{"formula": "cyclo[CH₂CH₂CH₂CH₂CH₂CH]_ads → cyclo[CH₂CH₂CH₂CH₂CHCH]_ads + H_ads at the rhodium (111) surface", "xc": "rev-vdW-DF2", "remark": "not checked against measurements", "reaction energy (each species adsorbed separately) [eV]": -0.34}
{"formula": "bare W(110) slab", "case": "reaction Ru(tmm)(CO)3 → C7H5O3Ru* + H* (by C-H scission; Ru(tmm)(CO)3 = tricarbonyl(trimethylenemethane)ruthenium) at a full inhibitor layer of acetic acid (bound by AcOH → C2H3O2* + ½ H2; 7.4 per nm²), less one molecule per cell,, A = 1.48 nm² per cell", "xc": "r2SCAN+rVV10", "remark": "not checked against measurements", "reaction energy (from the separated reactants to the adsorbed products) [eV]": 2.46}
{"formula": "dissociation of cyclo[CH₂CH₂CH₂CHCH]* into cyclo[CH₂CH₂CHCHCH]* and H* on the Si-terminated (011) surface of MnP-type RhSi (axes b < a < c)", "xc": "rev-vdW-DF2", "remark": "not checked against measurements", "reaction energy (each species adsorbed separately) [eV]": -0.02}
{"formula": "splitting of adsorbed BHN(C(CH₃)(NCH₃))(CH₃) into surface-bound BH and N,N'-dimethylacetamidinate fragments on the (101̄5) face of ruthenium", "case": "Me-amd: N,N'-dimethylacetamidinate", "xc": "RPBE//rev-vdW-DF2", "remark": "not checked against measurements; a bond is so stretched that an adsorbate may be little more than its pieces", "reaction energy (each species adsorbed separately) [eV]": -0.12}
{"formula": "methylated a-SiO₂ representing SiOCH, with surface densities of 2.8 nm⁻² for Si-CH₃ and 1.4 nm⁻² for OH", "case": "reaction O-H* + Mo(NMe2)4 → O-Mo(NMe2)3* + HNMe2 (Mo(NMe2)4 = tetrakis(dimethylamido)molybdenum), A = 1.45 nm² per cell", "xc": "ωB97M-V//r2SCAN+rVV10", "remark": "not checked against measurements; one patch of a glass that a learned potential made; the slab may have a lower form", "reaction energy (from the separated reactants to the separated products) [eV]": -0.84, "reaction energy (from the separated reactants to the separated products, with the surface annealed) [eV]": -0.94}
{"formula": "the reaction CH2OH* → CHOH* + H* on Co(0001)", "xc": "RPBE//rev-vdW-DF2", "remark": "not checked against measurements", "reaction energy (each species adsorbed separately) [eV]": -0.21}
{"formula": "Al–Br bond cleavage in Al(N(CH₃)₂)3Br* to give Al(N(CH₃)₂)3* and Br* on the Al-terminated (110) surface of Al₃Ta", "xc": "r2SCAN+rVV10//rev-vdW-DF2", "remark": "this method puts whole depositions too far uphill", "reaction energy (each species adsorbed separately) [eV]": -0.43}
{"formula": "conversion of adsorbed CH₂CHC(O)CCHC and adsorbed oxygen into adsorbed CHCHC(O)CCHC and adsorbed OH on Mo(110)", "xc": "rev-vdW-DF2", "remark": "not checked against measurements", "reaction energy (each species adsorbed separately) [eV]": 0.57}
{"formula": "amorphous TiO2 with 4.1 OH per nm²", "case": "reaction C4H10O3P* + H2O → BuPO3H2 + OH* at a full inhibitor layer of butylphosphonic acid (bound by BuPO3H2 + OH* → PC4H10O3* + H2O; 3.4 per nm²), 1.46 nm² cell", "xc": "ωB97M-V//r2SCAN+rVV10", "remark": "r2SCAN+rVV10 missed its lab check on layers' densities and losses; one patch of a glass that a learned potential made", "reaction energy (from the separated reactants to the adsorbed products) [eV]": 1.15, "reaction energy (from the separated reactants to the separated products) [eV]": 1.67, "desorption energy of the gaseous product [eV]": 0.52}
{"formula": "splitting of Ir(CO)₃* into co-products Ir(CO)₂* and CO* on the (211) face of iridium", "xc": "optB88-vdW//rev-vdW-DF2", "remark": "this method puts whole depositions too far uphill", "reaction energy (each species adsorbed separately) [eV]": -0.70}
{"formula": "reaction Al(CH2CHCH2)(N(CH3)2)* → Al(N(CH3)2)* + CH2CHCH2* on Al/Rh-terminated RhAl(110)", "xc": "r2SCAN+rVV10//rev-vdW-DF2", "remark": "this method puts whole depositions too far uphill", "reaction energy (each species adsorbed separately) [eV]": -0.27}
{"formula": "a-HfO₂ with a surface OH coverage of 6.7 per nm²", "case": "reaction C4H12NSi* + H2O → C4H13NOSi + H* at a full inhibitor layer of bis(dimethylamino)dimethylsilane (bound by SiMe2(NMe2)2 + H* → SiC4H12N* + C2H7N; 1.7 per nm²), A = 1.19 nm² per cell", "xc": "ωB97M-V//r2SCAN+rVV10", "remark": "r2SCAN+rVV10 missed its lab check on layers' densities and losses; one patch of a glass that a learned potential made", "reaction energy (from the separated reactants to the adsorbed products) [eV]": 0.36, "reaction energy (from the separated reactants to the separated products) [eV]": 1.01, "desorption energy of the gaseous product [eV]": 0.66}
{"formula": "a-InGaZnO₄", "case": "reaction Ga-O + HF → Ga-F + H-O of one molecule with one Ga-O bond, at one 2 Å bond chosen for a low-energy saddle point, where the Ga under attack has 5 O neighbours and the leaving O has 2 Ga and 2 In, its other bonds lying at 93°, 100° and 121° to this one", "xc": "PBE0-D3(BJ) on r2SCAN+rVV10 geometries", "remark": "the same calculation in r2SCAN+rVV10 missed its lab check on reaction energies; a learned potential made the glass; other bonds change too; the search is unsure in glasses with a metal; the molecule splits at another bond first; the attacked bond doesn't fully break", "reaction energy (from the free gas and the empty glass, negative if favourable) [eV]": -0.91}
{"formula": "Si(110) surface with all other surface sites capped by H", "case": "reaction AsH2C(CH3)3(g) → AsHC(CH3)3* + H* (dissociative adsorption) at two top atoms that surface each other across a trough (bare Si and bare Si), A = 1.25 nm² per surface cell", "xc": "HSE06-D3(BJ)//r2SCAN+rVV10", "remark": "not checked against measurements", "reaction energy (from the separated reactants to the product) [eV]": -2.85}
{"formula": "*AlH₂F → *AlH₂ + *F on the Al/Ni-terminated NiAl(110) facet", "xc": "r2SCAN+rVV10//rev-vdW-DF2", "remark": "this method puts whole depositions too far uphill", "reaction energy (each species adsorbed separately) [eV]": 0.91}
{"formula": "the reaction C2H2* → CHC* + H* on Cu(111)", "xc": "r2SCAN+rVV10//rev-vdW-DF2", "remark": "not checked against measurements", "reaction energy (each species adsorbed separately) [eV]": 0.53}
{"formula": "Mo(HCl)(NH₂)Cl₃_ads → Mo(NH₂)Cl₃_ads + HCl_ads on Mo₂N(001) (β phase, Mo/N surface termination)", "xc": "rev-vdW-DF2", "remark": "this method puts whole depositions too far uphill", "reaction energy (each species adsorbed separately) [eV]": -0.06}
{"formula": "otherwise clean GaAs(001)-β2(2×4) surface", "case": "reaction Cl* + H* → HCl(g) (recombinative desorption) at a threefold atom at the trench's edge and the dimer atom that it bears (Ga-Cl and As-H), A = 2.55 nm² per surface cell", "xc": "RPBE//r2SCAN+rVV10", "remark": "not checked against measurements", "reaction energy (to the separated products) [eV]": 0.82, "reaction energy (to the adsorbed products, before desorption) [eV]": 0.87, "desorption energy of the gaseous product [eV]": -0.04}
{"formula": "phosphosilicate glass with one P to eight Si (modelled as Si32P4O74)", "case": "reaction Si-O + HCl → Si-Cl + H-O of one molecule with one Si-O bond, at one 1.63 Å bond picked for a low transition state, with the attacked Si bonded to 4 O, and the leaving O to 2 Si at an angle of 127° to the bond", "xc": "r2SCAN+rVV10", "remark": "this method missed its lab check on reaction energies; the glass is a bond-switching model", "reaction energy (from the free gas and the empty glass, negative if favourable) [eV]": 0.18}
{"formula": "amorphous Si3N4 with 4.3 NH2 and 4.3 NH per nm²", "case": "reaction N-H* + Ru(EtCp)2 → N-Ru(EtCp)* + EtCpH (Ru(EtCp)2 = bis(ethylcyclopentadienyl)ruthenium) at a full inhibitor layer of dichlorodimethylsilane (bound by SiMe2Cl2 + H* → SiC2H6Cl* + HCl; 2.6 per nm²), 1.16 nm² cell", "xc": "HSE06-D3(BJ)//r2SCAN+rVV10", "remark": "not checked against measurements; its edge-sharing tetrahedra may be unusually reactive; one patch of a glass that a learned potential made; the separated products may be too high; the slab has a lower form", "reaction energy (from the separated reactants to the separated products) [eV]": 2.14}
{"formula": "the reaction CH3CH(CH3)NH2* → CH3CH(CH3)NH* + H* on Si-terminated CoSi2(111)", "xc": "rev-vdW-DF2", "remark": "not checked against measurements", "reaction energy (each species adsorbed separately) [eV]": -0.30}
{"formula": "*CH₃CH(CH₃)NH₂ → *CH₃CH(CH₃)NH + *H on the Ni/Si-terminated NiSi(111) facet", "xc": "RPBE//rev-vdW-DF2", "remark": "not checked against measurements", "reaction energy (each species adsorbed separately) [eV]": -0.33}
{"formula": "reaction TiCl* → Ti* + Cl* on Si-terminated C54-TiSi2(111) precovered with 8.8 Si per nm²", "case": "in-plane cell area 1.36 nm²", "xc": "RPBE//rev-vdW-DF2", "remark": "this method puts whole depositions too far uphill", "reaction energy (each species adsorbed separately) [eV]": 0.84}